## Sr2PdCu [R3m]
PBEsol results
elastic Debye temperature: 162.5 K

## Hg4MgS4Te [Imm2, orthorhombic]
PBEsol results
lowest optical phonon at the zone centre (negative if imaginary): 11.44 cm⁻¹

## potassium diiodoaurate (KAuI2) [C2/m, monoclinic]
B1WC results
lowest optical phonon at the zone centre (negative if imaginary): 41.10 cm⁻¹

## CV2 [P-3m1, trigonal], applied [0001]–[1-100] shear of +1.8%
r2SCAN results
remark: without LO-TO splitting
highest zone-center phonon: 686 cm⁻¹

## CdZn4SSe4 [I-4m2, tetragonal]
PBEsol results
electron effective mass: 0.10 electron masses

## In2Al3N5 (indium aluminum nitride) [R-3m, rhombohedral]
PET-OMAD-S (machine-learned potential) results
volume: 10.0 Å³ per atom

## intermetallic Ti2AgCu [P4mm, tetragonal], fixed Hf2AgCu cell
PBEsol results
remark: without LO-TO splitting
highest zone-center phonon: 242 cm⁻¹

## cubic manganese hexafluorozirconate [Fm-3m, cubic]
TPSS results
formation energy: -3.27 eV per atom

## Ba2F5 (barium fluoride) [Ibam, orthorhombic]
r2SCAN+SOC results
volume: 16.8 Å³ per atom

## CoPt3 [Pm-3m], +3.6% shear strain between [110] and [001]
PBEsol results
remark: without LO-TO splitting
highest zone-center phonon: 211 cm⁻¹

## Sr2CoZnO2Se2 [P3m1, trigonal]
HSE06 results
remark: not the ground state
lattice constant a: 4.028 Å
lattice constant c: 11.78 Å
density: 4.909 g/cm³
mean distance to the nearest neighbour: 2.171 Å

## Ta2MoN3 (tantalum molybdenum nitride) [R32, rhombohedral], +1% strain applied along the [0001] axis
HSE06 results
calculated band gap: 0.00 eV

## AgIn3As2Se2 [P-4m2]
LDA results
bulk modulus: 61 GPa

## Ag4Br3I [Pm-3m]
SG4 results
formation energy: -0.29 eV per atom

## HfSiC2 [P63mc]
r2SCAN results
volume: 13.1 Å³ per atom

## MgCdZnS3 (magnesium cadmium zinc sulfide) [R3m, rhombohedral]
PET-OMAD-S (machine-learned potential) results
bulk modulus: 62 GPa

## Hg3Zn4Se7 (mercury zinc selenide) [I-4m2, tetragonal]
PET-OMAD-S (machine-learned potential) results
volume: 24.9 Å³ per atom

## TiRhAs (titanium rhodium arsenide) [F-43m, cubic]
MACE-MPA-0 (machine-learned potential) results
longitudinal speed of sound in a polycrystal: 5.381 km/s
transverse speed of sound in a polycrystal: 2.437 km/s
elastic Debye temperature: 316.4 K

## SrAg2S2 (strontium silver sulfide) [P-3m1, trigonal]
LDA results
electron effective mass: 0.13 electron masses

## KGeH3 [P21/m]
r2SCAN results
lattice constant a: 4.787 Å
lattice constant b: 5.371 Å
lattice constant c: 6.955 Å
density: 2.269 g/cm³
mean distance to the nearest neighbour: 1.848 Å
β of the conventional cell: 110.1 °

## BaAg2SiS4 [I222]
SevenNet-0 (machine-learned potential) results
shear modulus (Hill average): 13.55 GPa
Young's modulus (Hill average): 35.95 GPa
Poisson's ratio (Hill average): 0.327
longitudinal speed of sound in a polycrystal: 3.448 km/s
transverse speed of sound in a polycrystal: 1.750 km/s
elastic Debye temperature: 202.7 K

## Fe5NiGa2 [I4/mmm], -3% biaxial strain in the (100) plane, other dimensions held
r2SCAN results
lowest optical phonon at the zone centre (negative if imaginary): 112.8 cm⁻¹

## Cd3Zn2Se2Te3 [R3m], -0.75% biaxial strain in the (0001) plane
HSE06 results
lattice constant a: 4.369 Å
lattice constant c: 54.28 Å
density: 5.601 g/cm³
mean distance to the nearest neighbour: 2.635 Å
shortest distance from Se to its first shell of neighbours: 2.467 Å
longest distance from Se to its first shell of neighbours: 2.673 Å

## ZrTi2InB (zirconium titanium indium boride) [P4/mmm, tetragonal]
HSE06 results
calculated band gap: 0.00 eV